{"compound": "titanium orthosilicate (TiSiO4)", "space_group": "P-6m2", "system": "[1-100] axis strained by +3%, remaining dimensions unchanged", "method": "rigid-ion Morse (force field)", "lowest optical phonon at the zone centre (negative if imaginary) [cm⁻¹]": 38.07}
{"compound": "Mg4SeTe3", "space_group": "P3m1", "system": "(0001) plane strained biaxially by +1.5%", "method": "PBE", "lowest optical phonon at the zone centre (negative if imaginary) [cm⁻¹]": 32.56, "mean electronic relative permittivity": 5.361}
{"compound": "lithium hexafluoroarsenate (LiAsF6)", "space_group": "R-3", "system": "[11-20], [1-100] shear strain component = +2.25%", "method": "PBEsol", "lowest optical phonon at the zone centre (negative if imaginary) [cm⁻¹]": 81.55, "mean electronic relative permittivity": 2.059, "long-wavelength refractive index (mean over directions)": 1.435}
{"compound": "SiC", "space_group": "P3m1", "system": "+3% uniaxial strain along [0001], other dimensions held", "method": "PBEsol", "lowest optical phonon at the zone centre (negative if imaginary) [cm⁻¹]": 161.5, "mean electronic relative permittivity": 7.270, "long-wavelength refractive index (mean over directions)": 2.696, "birefringence (extraordinary less ordinary index)": 0.089, "experimental value": "unstrained SiC (3C, F-43m): electronic permittivity = 6.52; unstrained SiC (moissanite, P63mc): size of the birefringence = 0.043 (synthetic); unstrained SiC (phase not stated): refractive index = 2.7"}
{"compound": "AgAl3", "space_group": "Pm-3m", "method": "MACE-MPA-0 (machine-learned potential)", "lowest optical phonon at the zone centre (negative if imaginary) [cm⁻¹]": 87.70}
{"compound": "CoAg2Cu", "space_group": "R3m", "method": "PET-OMat-S (machine-learned potential)", "lowest optical phonon at the zone centre (negative if imaginary) [cm⁻¹]": 53.45}
{"compound": "Ge3Si", "space_group": "C2/m", "method": "Tersoff (force field)", "lowest optical phonon at the zone centre (negative if imaginary) [cm⁻¹]": 113.8}
{"compound": "Tl2ClI", "system": "2D form, biaxially strained in plane by +3%", "method": "PBE", "lowest optical phonon at the zone centre (negative if imaginary) [cm⁻¹]": -50.06}
{"compound": "GaAlPSb", "space_group": "R3m", "system": "(10-10) plane strained biaxially by +3%", "method": "PBEsol", "lowest optical phonon at the zone centre (negative if imaginary) [cm⁻¹]": 70.93}
{"compound": "BaCaSn2O6", "space_group": "P4/mmm", "method": "rigid-ion Morse (force field)", "lowest optical phonon at the zone centre (negative if imaginary) [cm⁻¹]": -42.28}
{"compound": "In4GaP5", "space_group": "R3m", "method": "PET-MAD-S 1.6 (machine-learned potential)", "lowest optical phonon at the zone centre (negative if imaginary) [cm⁻¹]": 40.02}
{"compound": "In2SeS", "space_group": "P-3m1", "system": "-1.5% biaxial strain in the (0001) plane", "method": "PET-OMAD-S+D3(BJ) (machine-learned potential)", "lowest optical phonon at the zone centre (negative if imaginary) [cm⁻¹]": 22.58}
{"compound": "ZrSi2GeO8", "space_group": "P-1", "method": "MACE-MPA-0 (machine-learned potential)", "lowest optical phonon at the zone centre (negative if imaginary) [cm⁻¹]": 79.43}
{"compound": "Zr2Ag", "space_group": "I4/mmm", "method": "EAM (force field)", "remark": "doubtful: it relaxed to a cell whose proportions differ from the given one's by over 8%", "lowest optical phonon at the zone centre (negative if imaginary) [cm⁻¹]": 143.0}
{"compound": "molybdenum diselenide (MoSe2)", "system": "2D form, with the lattice vectors of MoS2", "method": "revPBE+SOC", "lowest optical phonon at the zone centre (negative if imaginary) [cm⁻¹]": 163.9}
{"compound": "K2As4S7", "space_group": "C2/c", "method": "PET-OMAD-S (machine-learned potential)", "lowest optical phonon at the zone centre (negative if imaginary) [cm⁻¹]": 30.65}
{"compound": "PdMg2", "space_group": "Fm-3m", "method": "EAM (force field)", "lowest optical phonon at the zone centre (negative if imaginary) [cm⁻¹]": 210.4}
{"compound": "HfZr3O8", "space_group": "C2/m", "method": "SevenNet-l3i5 (machine-learned potential)", "lowest optical phonon at the zone centre (negative if imaginary) [cm⁻¹]": 93.12}
{"compound": "wurtzite copper(I) chloride", "space_group": "P63mc", "system": "+1.6% [1-100] uniaxial strain", "method": "PET-OMAD-S+D3(BJ) (machine-learned potential)", "lowest optical phonon at the zone centre (negative if imaginary) [cm⁻¹]": 21.38}
{"compound": "Li2PtCd", "space_group": "F-43m", "method": "PBE", "lowest optical phonon at the zone centre (negative if imaginary) [cm⁻¹]": 122.5}
{"compound": "GaAl2SbAs2", "space_group": "I-4m2", "method": "SevenNet-l3i5 (machine-learned potential)", "lowest optical phonon at the zone centre (negative if imaginary) [cm⁻¹]": 73.82}
{"compound": "beta-indium monoselenide", "space_group": "P63/mmc", "system": "(0001)-plane biaxial strain: +1.6%, cell clamped out of plane", "method": "PBE+D3(BJ)", "lowest optical phonon at the zone centre (negative if imaginary) [cm⁻¹]": 14.42}
{"compound": "CdMgTe2", "space_group": "P3m1", "method": "r2SCAN", "lowest optical phonon at the zone centre (negative if imaginary) [cm⁻¹]": 35.02}
{"compound": "ZrTaC2", "space_group": "R-3m", "method": "PBEsol", "lowest optical phonon at the zone centre (negative if imaginary) [cm⁻¹]": 153.1}
{"compound": "SnCSi14", "space_group": "P-42m", "method": "PBEsol", "lowest optical phonon at the zone centre (negative if imaginary) [cm⁻¹]": 71.79}
{"compound": "WMo", "space_group": "Cmmm", "system": "-4.5% biaxial strain in the (001) plane", "method": "EAM (force field)", "lowest optical phonon at the zone centre (negative if imaginary) [cm⁻¹]": 134.4}
{"compound": "BaMgGe", "space_group": "F-43m", "method": "SevenNet-l3i5 (machine-learned potential)", "lowest optical phonon at the zone centre (negative if imaginary) [cm⁻¹]": 145.9}
{"compound": "LiSbS2", "space_group": "P-3m1", "method": "PBEsol", "lowest optical phonon at the zone centre (negative if imaginary) [cm⁻¹]": 73.02}
{"compound": "Cd3ZnSe4", "space_group": "R-3m", "method": "PET-OMat-S (machine-learned potential)", "lowest optical phonon at the zone centre (negative if imaginary) [cm⁻¹]": -52.25}
{"compound": "Co2HfSi2", "space_group": "I4/mmm", "method": "LDA", "lowest optical phonon at the zone centre (negative if imaginary) [cm⁻¹]": 146.5}
{"compound": "CdZnHg2Te4", "space_group": "P-42m", "system": "+1% [001] uniaxial strain", "method": "Stillinger-Weber (force field)", "lowest optical phonon at the zone centre (negative if imaginary) [cm⁻¹]": 56.12}
{"compound": "K4BeP2", "space_group": "R-3m", "method": "PBE", "lowest optical phonon at the zone centre (negative if imaginary) [cm⁻¹]": 53.99}